| crystal | symmetry | case | theory | remark | result |
|---|---|---|---|---|---|
| Ca$_{2}$Cu$_{4}$AlGe$_{3}$ | C222, No. 21 | Mn-for-Cu substitution (Mn$_{\mathrm{Cu}}$) (site 3 of 3), substitution level 1/12 | HSEsol | - | near-Fermi-level density of states (DOS, window half-width ≈ 0.4 eV) 0.322 states/eV per atom; spin polarization P close to the Fermi level 0.16 %; max. atomic spin moment m$_{s}$ 3.994 Bohr magnetons |
| Sc7AlN8 | Pmmm | neutral N vacancy (site 3 of 4), 32-atom cell, from the pure elements | OFR2 | doubtful: it includes the strain energy of another functional's geometry | defect formation energy 4.09 eV |
| CaPdBN | P4/nmm, No. 129 | (1 0 0) surface plane, 16.8 Å thick | LDA | - | electron work function 3.59 eV |
| molybdenum monoarsenide (MoAs) | P3m1, No. 156 | neutral Mo self-interstitial (Mo$_{\mathrm{i}}$), 36-atom supercell, As-rich conditions | optPBE-vdW | - | defect formation energy 6.03 eV |